According to HSE06, interstitial Au in cubic La2O3 in Ia-3 (remark: this charge state isn't settled) has a distance between Au and its nearest neighbor O in the +5 charge state of 2.03 Å, a distance between Au and its nearest neighbor O in the +3 charge state of 2.03 Å, a distance between Au and its nearest neighbor O in the +1 charge state of 1.98 Å and a distance between Au and its nearest neighbor O in the -3 charge state of 2.53 Å. At the DD-RSH-CAM level, a substitutional Au impurity at the Nb site in B-Nb2O5 shows a distance between Au and its nearest neighbor O in the -4 charge state of 1.97 Å and a distance of the Au atom from the lattice site, charge -4 of 0.98 Å. At the r²SCAN level, interstitial Au in t-HfO2 (remark: this charge state isn't settled) shows a distance between Au and its nearest neighbor O in the -3 charge state of 2.44 Å.